DFT results

PBEsol gives the neutral B interstitial in C49 TiSi₂ (30-atom simulation cell) a DOS near EF (about ±0.4 eV) of 0.320 states/eV per atom. PBE+D3(BJ) gives a neutral Nb-site vacancy in NbAs₂ (I4/mmm) (27-atom simulation cell) a DOS near EF (about ±0.4 eV) of 0.445 states/eV per atom.